DFT results

Crystal  Space group  Case  Functional  Nearest-neighbor distance of C in bulk, q = 0 [Å]  Löwdin atomic charge on C in the bulk (q = 0) [e]  Relaxation volume in the bulk, charge state 0 [Å3]
Ge  Fd-3m  C on Ge's site at the perfect screw dislocation, Burgers vector 1/2⟨110⟩, line along ⟨110⟩, core structure: glide set, reconstructed with a double period, one defect per 16.1 Å of line  r2SCAN  2.10  -0.61  -27.0